Calculated properties

Al3PAs2 [P3m1], neutral Al vacancy (site 6 of 6), 36-atom cell by PBE (remark: doubtful: the moment doesn't fit the electron count, so bands are partly filled on this k-mesh) → net spin moment of the cell 0.750 μB, largest spin moment on one atom 0.220 μB
Nb2VN3 [P-6m2] by WC → density of states within about 0.4 eV of the Fermi level 0.210 states/eV per atom
MgCoF4 [Cmmm] by PBEsol → largest spin moment on one atom 2.627 μB
Sn$_2$Si$_2$Ge$_3$C [Cm], (010) facet, 7.8-Å-thick slab by PBE → theoretical band gap 0.0 eV